First-principles data

1. Ge6Mo2W (Fmmm, No. 69): MS1 N(E) within ~0.2 eV of EF 0.186 states/eV per atom